DFT results

TiSi3C4 in P3m1, no. 156 | rev-vdW-DF2 | conduction-band effective mass 0.99 m0
In3GaS4, two-dimensional (2D) nanosheet | PBE+D3 | conduction-band effective mass 0.25 m0
gallium(III) phosphate in Pnma, no. 62 | r2SCAN meta-GGA | conduction-band effective mass 0.43 m0
Ba2ZrTiO6 in P4/mmm, no. 123, +3% uniaxial strain along [001] | DFT-LDA (remark: doubtful) | conduction-band effective mass 0.66 m0
anti-Ruddlesden-Popper Ca4P2O, +2.25% biaxial strain in the (110) plane, other dimensions held | GLLB-SC | conduction-band effective mass 0.35 m0
KLaSn2O6 in Pmm2 | r2SCAN meta-GGA | conduction-band effective mass 0.24 m0
AlGaN2 in P3m1, no. 156 | rev-vdW-DF2 | conduction-band effective mass 0.21 m0
potassium hexabromoselenate(IV) in Fm-3m, no. 225, +1% biaxial strain in the (001) plane | GLLB-SC | conduction-band effective mass 0.38 m0
lead zirconate titanate 50/50 in P4/mmm, no. 123 | LAK (remark: doubtful) | conduction-band effective mass 0.84 m0
PbH2GeO4 in I-42d, no. 122 | mBJ | conduction-band effective mass 1.81 m0
manganous sulfide in R-3m, no. 166 | DFT (PBEsol) | conduction-band effective mass 0.71 m0
Sn3SO6 in Cmcm, no. 63, on the lattice of Pb3SO6 | rev-vdW-DF2 | conduction-band effective mass 0.98 m0
zinc pyroarsenate in C2/m, no. 12, +2% biaxial strain in the (010) plane, other dimensions held | DFT (PBEsol) | conduction-band effective mass 0.26 m0
TaNbO5 in Pm, no. 6, +2% biaxial strain in the (001) plane, other dimensions held | r2SCAN meta-GGA (remark: doubtful) | conduction-band effective mass 0.49 m0
BaNa2S2 in P-3m1, no. 164 | PBE+D3(BJ) | conduction-band effective mass 0.28 m0
WMo3S8 in P-6m2, no. 187, +1.5% uniaxial strain along [11-20] | GFN1-xTB (tight binding) | conduction-band effective mass 0.85 m0
Ga3AlN4 in Pm, at 16 GPa | DFT-LDA | conduction-band effective mass 0.26 m0
Zn5S2Se2Te in I-4m2 | DFT (PBEsol) | conduction-band effective mass 0.11 m0
hexagonal InGaO3 in P63/mmc, no. 194, +2% biaxial strain in the (0001) plane, other dimensions held | rev-vdW-DF2 | conduction-band effective mass 0.17 m0
cubic barium metatitanate in Pm-3m, no. 221, -3% biaxial strain in the (110) plane | DFT (PBE) | conduction-band effective mass 0.54 m0 [experiment: unstrained BaTiO3 (phase not stated): electron mass = 10 m_e (smallest effective mass, slightly oxygen-deficient)]
ZnLa2O4 in I4/mmm, no. 139 | DFT (PBEsol) | conduction-band effective mass 0.56 m0
YNaOS in P3m1, no. 156 | DFT (PBEsol) (remark: doubtful) | conduction-band effective mass 0.48 m0
AlNbC2 in P63mc, no. 186, on the lattice of GaNbC2 | DFT (PBEsol) | conduction-band effective mass 0.35 m0
TlGa2P3 in I-4m2 | DFT (PBE) | conduction-band effective mass 0.03 m0